First-principles data

Compound & System & Theory & Remark & Reaction energy with the products still adsorbed, referenced to the separated reactants [eV] \\
\hline
amorphous HfO2 with 6.7 OH per nm² & reaction Hf(NMe2)4 → HfC8H24N4(H)* (in which the surface's O-H bond parts, with what it took from the surface in brackets; Hf(NMe2)4 = tetrakis(dimethylamido)hafnium) at a full inhibitor layer of benzotriazole (bound by benzotriazole + OH* → C6H4N3* + H2O; 4.2 per nm²), 1.19 nm² cell & ωB97M-V//r²SCAN+rVV10 & not checked against measurements; a product has no bond to the surface, and might desorb; includes a rearrangement of the surface; one patch of a glass that a learned potential made; other bonds change too; the inhibitors move aside, over an unknown barrier & -1.14 \\